First-principles data

We ran CCSD(T)//ωB97X-D3(BJ) on the gas-phase protolysis SiCl3F + HF → SiCl2F2 + HCl and found that its reaction enthalpy ΔH_r (298 K) is -57.4 kJ mol⁻¹. We ran HISS on an Ir-for-Zr substitution in monoclinic zirconium oxide in P2₁/c, No. 14 (total magnetization (μB): 1 for q = -2, 0 for q = -3) (remark: one charge is never the lowest (negative U); such values missed their lab check) and found that its Franck–Condon relaxation energy in charge state -2 after a vertical transition from charge state -3 is 0.97 eV, its Huang–Rhys factor in charge state -2, starting from the geometry of charge state -3 is 32, its effective vibrational energy ħΩ of the charge -2 state along the -2/-3 configuration coordinate is 24 meV, its Franck–Condon relaxation energy in charge state -3 after a vertical transition from charge state -2 is 1.09 eV, its Huang–Rhys factor in charge state -3, starting from the geometry of charge state -2 is 31 and its effective vibrational energy ħΩ of the charge -3 state along the -2/-3 configuration coordinate is 29 meV. We ran r2SCAN on a C-for-O substitution neighboring a Hf-for-Si substitution in low quartz (silicon dioxide) (most favourable atomic arrangement for each defect charge) (remark: depends on the cell's size; the supercell may bias an open shell's anisotropy; not checked against measurements) and found that its lowest eigenvalue of the elastic dipole tensor in charge state +1, with the Fermi level at the VBM (positive for lattice expansion) is -13.8 eV, its middle principal elastic dipole moment at charge +1, Fermi level at VBM (sign convention: positive expands the crystal) is 5.9 eV and its largest principal value of the elastic dipole tensor in charge state +1 with the Fermi level at the VBM (positive for lattice expansion) is 18.3 eV. When a single In adatom on monolayer MoTe2 is calculated with HSE06+D3(BJ)//r2SCAN+rVV10 (remark: the same calculation in r2SCAN+rVV10 missed its lab check on metal adatoms; D3's coefficients switch near this geometry), the atomic adsorption energy with respect to the isolated atom (negative means binding) is -1.746 eV. When GaCl₃ precursor or reactant on an unpassivated monoclinic HfO₂(1̄11) surface (adsorbed as the whole molecule, 0.76 per square nanometre) is calculated with r2SCAN+rVV10, the net atoms-in-molecules (Bader) charge on the adsorbate is -0.09 e and the ΔE_vac on adsorption is 0.65 eV. When the etch step (*Ge)2(*GeH)GeF + H2O(g) → (*Ge)2GeF(OH) + *GeH2 (H2O breaking the Ge-Ge dimer bond) on Ge(100)-(2×1), with one H on each dimer atom (1.28 nm² cell) is calculated with r2SCAN+rVV10, the ZPE correction to the activation energy from the adsorbed state is 0.00 eV and the change in zero-point energy upon adsorption, before reaction is 0.06 eV. When atomic H adsorbed on Al-terminated RuAl(100) precovered with 2.5 acac per nm² (1.61 nm² cell, acac: acetylacetonate) is calculated with RPBE//rev-vdW-DF2 (remark: the same calculation in rev-vdW-DF2 missed its lab check on clean surfaces; the clean surface's cell may differ in width), the adsorption energy difference from the bare surface (positive if weaker) is -0.11 eV. We ran HSE06 ΔSCF on an O atom (bonded to 2 Si at 1.61 Å with an angle of 128°; 2.3 Å from the defect's centre; 0.1 Å into the amorphous SiO2 from the interface) at a regular Si-Si bond with added Cl (charge 0; spin moment 1 μB; 1.0 Å into the Si from the interface) in a stack of SiO2 on Si(001) (model 2) (remark: atoms' shifts narrowly missed their lab check; one small model of the interface; the mean of any spin-split line; the named bond stays whole, and another breaks) and found that its XPS binding-energy shift of O 1s from the same atom's defect-free value is 0.22 eV. We ran RPBE//r2SCAN+rVV10 on the reaction Cu* + Cl* + 2 pyridine(g) → Cu vacancy + CuCl(py)2(g) (py = pyridine) at a top Cu atom (originally bonded to 3 Cl) on CuCl (110) surface (cell area 1.60 nm²) (remark: not checked against measurements; the whole slab distorted, so it may not be the real surface) and found that its ΔE_rxn per atom removed (overall reaction) is -0.18 eV. We ran LDA on a bilayer of WSiGeN4 (N-Si-N-W-N-Ge-N from the bottom) on WSiGeN4 (N-Ge-N-W-N-Si-N from the bottom) in AbBcBbA BcCaCcB stacking (stacking listed bottom to top, anions in uppercase) (remark: not checked against measurements) and found that its interlayer gap Δz between the interfacial atomic planes is 2.985 Å, its electrostatic potential difference (vacuum above minus vacuum below) is 172.2 mV, its rigid-layer shear (C) mode frequency is 14.2 cm^-1, its ω_LBM (rigid layers) is 22.3 cm^-1 and its mean on-site electrostatic potential of the top layer with respect to that of the bottom layer is 167.9 mV. We ran r2SCAN on Si on the C site neighboring Si on the C site in 4H-silicon carbide in P6₃mc, No. 186 (4H polytype, charge state 0, at the C site with 4 Si neighbors at 1.89 Å and the C site with 4 Si neighbors at 1.88–1.90 Å) (remark: such values missed their lab check; the frozen core may make Si's shifts 10 to 20% too large) and found that its Si 2p binding energy shift relative to defect-free bulk in the initial-state approximation (single atom 3.5 Å from the defect centre) is -0.54 eV. When Pt-for-Si substitution at one site in the top plane of the Si-terminated C49-TiSi₂(021) surface (b the longest axis and a the shortest) is calculated with rev-vdW-DF2 (remark: the real surface would probably be partly covered by its own adatoms), the height of the platinum atom over the uppermost atoms of the pristine surface is 0.04 Å, the distance of Pt from the ideal lattice position is 0.60 Å, the nearest-neighbor Pt–Si distance is 2.41 Å, the nearest-neighbor Pt–Ti distance is 2.56 Å, the Pt Bader charge is -1.09 e and the largest host-lattice atomic displacement u_max is 0.14 Å. When the reaction cyclo[CCH2CH2CHCHCHCH2CH]* + O* → cyclo[CCH2CH2CCHCH2CHCH]* + OH* on Ir(100) is calculated with optB88-vdW//rev-vdW-DF2 (remark: the same calculation in rev-vdW-DF2 missed its lab check), the transition-state energy relative to the separately adsorbed reactants is 0.93 eV. When adsorption of CF₂ on GaAs(100)-(2×2) with As–As dimers, each bonded to one H (coverage 0.78 per nm², reacted: its C on 2 As, inserted into a surface bond, and in the surface 1 As-As bond opened) is calculated with ωB97M-V//r2SCAN+rVV10 (remark: not checked against measurements; other products may be lower), the energy of reactive adsorption from the gas phase, negative for exothermic adsorption is -1.77 eV. When an O atom (bonded to 3 Ga; 2.81 Å from the defect) at interstitial H (charge -1; as H on metal; nearest metals Ga at 1.5 Å, In at 2.3 Å, Ga at 2.3 Å, Ga at 3.5 Å and Ga at 3.5 Å) in amorphous In-Ga oxide (In:Ga = 1:5) is calculated with LAK on r2SCAN geometries (remark: such values missed their lab check; a learned potential made the glass; usually not the lowest form at this charge; includes a lasting rearrangement of the glass), the ¹⁷O C_Q is 5.43 MHz. When antipolar o-ZrO₂ (Pbca) with 6.25% Mg cation substitution compensated by 3.12% vacancies on the O sublattice (lattice-matched to the polar phase's (001) plane under +2% biaxial strain, own minimum-energy orientation, cation disorder from a single Zr₃₀Mg₂O₆₂ SQS) is calculated with PBEsol (remark: not checked against measurements), the shortest lattice parameter of the pseudocubic cell is 4.951 Å, the intermediate pseudocubic lattice constant is 5.157 Å and the longest cell edge in the pseudocubic setting is 5.332 Å. We ran RPBE on CoAl in Pm-3m (under a constant hydrostatic pressure of 4 GPa, in tension along [100], other stresses relaxed, stress and strain counted from the hydrostatic state) and found that its Cauchy stress at 15% tensile strain is 14.7 GPa, its Cauchy stress at 17.5% tensile strain is 15.6 GPa, its Cauchy stress at 20% tensile strain is 16.8 GPa, its Cauchy stress at 22.5% tensile strain is 18.2 GPa and its Cauchy stress at 25% tensile strain is 19.9 GPa. When Ba-doped polar orthorhombic Hf₀.₅Zr₀.₅O₂ (Pca2₁) with Ba on 3.12% of cation sites and charge-compensating vacancies on 1.56% of O sites ((111) layer under equibiaxial strain of +1%, one Zr₁₆Hf₁₅BaO₆₃ special quasi-random cell, domain-wall-free switching with interchange of spacer and polar sublayers) is calculated with HSE06 on r2SCAN+rVV10 geometries (remark: the band's highest image may be no saddle; another path to the same state is lower), the calculated energy gap (at the transition state) is 5.5 eV. We ran HSE06 on a Rh-for-B substitution in c-boron phosphide (remark: a charge may not be stable) and found that its most positive thermodynamically stable charge state is 2 e. We ran PBEsol ΔSCF on r2SCAN+rVV10 geometries on a Hf atom (in Cl2Hf; bonded to 2 Cl, and to 3 O of the surface) of the adsorbed product of the step O-H* + O-HfCl3* → (O)2HfCl2* + HCl (earlier: HfCl4 binds at O-H and loses Cl as HCl) on hydroxylated α-Al₂O₃(0001) (15.3 bridging OH/nm²) (coverage 0.73 × 10¹⁴ cm⁻²) (remark: not checked against measurements; the product may have lower forms; less sure for a transition metal in a compound) and found that its E_B(Hf 4f7/2) − E_B(Hf 4f7/2 of Hf bonded to 4 Cl in gas-phase HfCl₄) is -3.56 eV. We ran CCSD(T)//ωB97X-D3(BJ) on gaseous FeI(CO)3 (name: tricarbonyliodoiron) (remark: not checked against measurements; a large triples correction; a ground state's spin is unsure) and found that its IE_ad is 7.91 eV. When SiH₃CH₃* dissociation to CH₃* and SiH₃* on the Si-terminated TaSi₂(101̄2) surface at a precoverage of 17.7 Ta nm⁻² (A = 1.53 nm²) is calculated with harmonic transition-state theory on RPBE//rev-vdW-DF2 (remark: the layer has a lower arrangement that the search missed; the barrier may be too high, as the path starts above the reactants' lowest state), the log10 of the reactive sticking coefficient at 300 °C is 0.0. When a Fe-for-Ga substitution neighboring a Li-for-Ga substitution in wurtzite gallium(III) nitride (charge -2, spin 5/2, about Cs symmetry, nucleus: N with 3 Ga at 1.93 to 1.94 Å and 1 Fe at 2.02 Å, 2.02 Å from the atom with the most spin) is calculated with DD-PBE0 on HSE06 geometries, the ¹⁴N isotropic hyperfine coupling constant is 6.06 MHz, the axial part b of the ¹⁴N hyperfine interaction (A∥ = a_iso + 2b) is 1.03 MHz, the ¹⁴N nuclear quadrupole coupling constant is -0.83 MHz and the N↑ − N↓ in the atom's Voronoi cell is 0.146 electrons. We ran CCSD(T)//ωB97X-D3(BJ) on the reaction of Nb(NH₂)₃F₂ with NH₃ to form Nb(NH₂)₄F and HF in the gas phase (remark: the same calculation in ωB97M-V missed its lab check on transition metals' reaction enthalpies) and found that its reaction enthalpy ΔH_r (298 K) is 90.9 kJ mol⁻¹. When the reaction Hf(N(CH3)2)2(NH3)(Cp)* → Hf(HN(CH3)2)(N(CH3)2)(NH2)(Cp)* on Hf/N-terminated HfN(100) is calculated with rev-vdW-DF2 (remark: this method puts whole depositions too far uphill), the reaction energy for separately adsorbed reactants and products is -0.48 eV. When the loss of one H atom from adsorbed CH₃OH to the Rh(211) surface, leaving CH₃O* and H*, at a CH₂CHCH₂ precoverage of 2.8 per nm² (A = 1.07 nm²) is calculated with harmonic transition-state theory on optB88-vdW//rev-vdW-DF2 (remark: the same calculation in rev-vdW-DF2 missed its lab check on clean surfaces' barriers; any barrier to entering the layer is left out), the decadic logarithm of the reactive sticking coefficient at 300 °C in the absence of blocking by the layer is -3.1. When an In atom (neighbours O at 2.13, 2.19, 2.20, 2.23 and 2.25 Å; H at 1.79 Å; nearest metal In at 2.93 Å; 1.79 Å from the defect) at an O vacancy holding two H (charge 0; as two H on metals; the missing O was bonded to 1 In, 2 Ga and 1 Zn; nearest metals Ga at 1.7 Å, Zn at 1.8 Å, In at 2.2 Å, Ga at 3.1 Å and In at 3.7 Å) in a-InGaZnO (In:Ga:Zn = 2:1:1) is calculated with r2SCAN ΔSCF (remark: not checked against measurements; a learned potential made the glass), the ΔE_B(In 3d) with respect to the pristine-film In average is -0.14 eV. When gaseous AlMe2(iPr-amd) (name: (N,N'-diisopropylacetamidinato)dimethylaluminium) is calculated with r2SCAN-D4//ωB97X-D3(BJ) (remark: not checked against measurements), the IE_v is 7.54 eV and the IE_ad is 7.28 eV. We ran LAK on r2SCAN geometries on an O atom (bonded to 1 In and 2 Ga; 2.39 Å from the defect) at interstitial H (charge +1; as a hydroxyl; nearest metals In at 2.5 Å, Ga at 2.5 Å, Ga at 2.7 Å, Ga at 3.1 Å and Ga at 3.1 Å) in amorphous In-Ga oxide (In:Ga = 1:1) (remark: such values missed their lab check; a learned potential made the glass; includes a lasting rearrangement of the glass) and found that its ¹⁷O C_Q is 3.32 MHz. We ran rev-vdW-DF2 on the band of the rock of CH3 bonded to Mg and Si (mixed with the rock of CH3 bonded to Si; the lower in wavenumber of 2 such; 2 modes per cell) at the reacting site after the step SiMe3(NMe2) → SiMe3* + NMe2* on bare MgO(100) (1.4 nm² cell) (remark: such values missed their lab check in r2SCAN+rVV10; the product may have lower forms) and found that its intensity-weighted average harmonic wavenumber is 682 cm^-1. We ran RPBE//rev-vdW-DF2 on Al(CH₃)₃ on Al/Ir-terminated IrAl(110) in the presence of preadsorbed CH₂CHCH₂ (2.9 × 10¹⁴ cm⁻²) (A = 1.02 nm²) (remark: the same calculation in rev-vdW-DF2 missed its lab check on clean surfaces; a bond is so stretched that an adsorbate may be little more than its pieces; an adsorbed state may be short-lived; it may split as it lands) and found that its binding energy to the surface (negative if bound) is 0.08 eV and its adsorption energy difference from the bare surface (positive if weaker) is 0.85 eV. We ran HSE06 on a Re-for-As substitution in monoclinic As₂Se₃ (arsenic(III) selenide) in C2/m, No. 12 (4i Wyckoff site, 6 Se neighbours, mean distance 2.68 Å) (remark: this charge state isn't settled) and found that its d_min(Re–Se), q = +4 is 2.30 Å, its Re displacement from the ideal lattice site, charge state +4 is 0.10 Å, its d_min(Re–Se), q = +2 is 2.43 Å, its Re displacement from the ideal lattice site, charge state +2 is 0.11 Å, its d_min(Re–Se), q = +1 is 2.49 Å and its Re displacement from the ideal lattice site, charge state +1 is 0.15 Å.